Simulation summary

With LDA, we obtain for LiSbSe2 [Pmmn] (remark: doubtful: it includes the strain energy of another functional's geometry) an energy difference ΔE with respect to the I41/amd ordered configuration of 9.514 meV per atom.